First-principles data

crystal; space group; case; method; remark; result
MoSi2; I4/mmm; W migration by the interstitial mechanism; optB86b-vdW on r²SCAN geometries; "not checked against measurements; may not be converged with the cell's size"; solution energy at the highest saddle point, relative to bulk W 8.86 eV
gaseous Mo(NtBu)F; -; name: (tert-butylimido)fluoromolybdenum; binary-encounter-Bethe (BEB) theory on Hartree-Fock orbitals with an ωB97M-V threshold; "not checked against measurements; Hartree-Fock's electronic state may differ from DFT's"; "ionization rate constant K_iz for Maxwellian electrons at T_e = 2 eV 4.8e-16 m³/s; ionization rate constant K_iz for Maxwellian electrons at T_e = 3 eV 3.3e-15 m³/s; ionization rate constant K_iz for Maxwellian electrons at T_e = 5 eV 2.1e-14 m³/s; ionization rate constant K_iz for Maxwellian electrons at T_e = 10 eV 1.1e-13 m³/s"
single Si vacancy in the near-interface region of SiO2 on (110)-oriented Si; -; site with 4 bonded Si neighbours, 2.9 Å into Si from interface 1; HSE; one site in one model; "M_tot (spin) for charge state -2 0.00 Bohr magnetons; shortest Si-Si distance across the vacancy in charge state -2 2.56 Å"
the second transition state in the aqueous cleavage of the Si-Si bond of SiH2(OH)-SiH(SiH3)2 (a cluster model of silicon) by water; -; "3 further explicit waters, in pure water, direct path with no adduct; at this point: H transfer"; B3LYP-D4/C-PCM; -; "length of the Si–Si bond to the leaving group 4.538 Å; magnitude of the unstable-mode frequency 930 cm^-1"